Calculated properties

With RPBE, we obtain for Nb transport along the (11-21)/[1-100] symmetric tilt grain boundary in hexagonal close-packed Ru (remark: the same calculation in r2SCAN missed its lab check) an activation energy for migration of the Nb–vacancy pair on Ru sites along [1-100] of 1.45 eV and an activation energy for migration of the Nb–vacancy pair on Ru sites along [11-2-6] of 1.45 eV.